{"formula": "MgAl₂O₄ spinel", "sg": "Fd-3m", "case": "substitutional Y impurity at the Al site (Y_{Al})", "xc": "r²SCAN", "net atomic charge of Y from Bader analysis, defect charge state 0 [e]": 2.17}